Calculated properties

[MACE-MPA-0+D3(BJ) (machine-learned potential)] RbInAsH [P63mc]: elastic constant C44 = 18.71 GPa, Poisson's ratio (Hill average) = 0.262, longitudinal speed of sound in a polycrystal = 3.435 km/s, transverse speed of sound in a polycrystal = 1.952 km/s, elastic Debye temperature = 218.0 K
[DFT-LDA] HfScNO2 [I212121, No. 24], +2% (001) biaxial strain, out-of-plane dimension fixed: electron effective mass = 0.63 electron masses
[r2SCAN meta-GGA] ordered Na0.5Li0.5ScS2 [P3m1, No. 156], biaxial ε∥ = -4.5%, (0001) plane: volume = 17.9 Å³ per atom
[DFT (PBEsol)] Sn2YLaSb2O12 [P31m, No. 157], +2.25% (0001) biaxial strain, out-of-plane dimension fixed: energy relative to the unstrained cell = 14.65 meV/atom, mean in-plane stress, positive in tension = 7.565 GPa
[SevenNet-l3i5 (machine-learned potential)] ordered PbSn0.5Si1.5C3 [P1, No. 1]: lowest optical phonon at the zone centre (negative if imaginary) = 53.20 cm⁻¹
[HSE06+D3(BJ)] TaNb2WSe8 [Pmm2]: calculated band gap = 0.00 eV
[DFT (PBEsol)] HgFeLa2O6 [R-3, No. 148]: density of states within about 0.2 eV of the Fermi level = 0.575 states/eV per atom, spin polarisation near the Fermi level = -97.80 %, largest spin moment on one atom = 1.740 μB
[DFT (PBEsol)] AgCd6Sn [P4/mmm]: calculated band gap = 0.00 eV
[rev-vdW-DF2] HSbS2 [C2/m, No. 12] (remark: doubtful): hole mass (harmonic mean over directions) = 0.979 m_e
[r2SCAN+D3(BJ)] C18H4Cl4As4S4 [P-1, No. 2], uniaxial strain ∥ [001]: -3%: volume = 15.8 Å³ per atom
[DFT (PBEsol)] Sn4GaCa [Immm, No. 71]: volume = 25.6 Å³ per atom
[DFT (PBEsol)] La5As3 [P63/mcm, No. 193], using the La5Sb3 cell parameters: density of states within about 0.4 eV of the Fermi level = 1.069 states/eV per atom